Simulation summary

crystal  case  theory  remark  result
SiH2Cl2 adsorbed on amorphous Ta2O5 with 4.7 OH per nm²  coverage 0.79 per nm², intact  r²SCAN+rVV10  one small patch, and a learned potential made the glass; the surface is metastable, as it has a lower form; at best metastable, as a reacted form is lower in r2SCAN+rVV10  net Bader charge on the adsorbate 0.05 e; vacuum level shift on adsorption 1.00 eV
OH adsorbed on Rh(111) precovered with 1.9 (MeCp) per nm²  1.57 nm² cell  rev-vdW-DF2  -  net Bader charge on the adsorbate -0.48 e; work function change on adsorption 0.01 eV; highest harmonic wavenumber of the adsorbate 3525 cm-1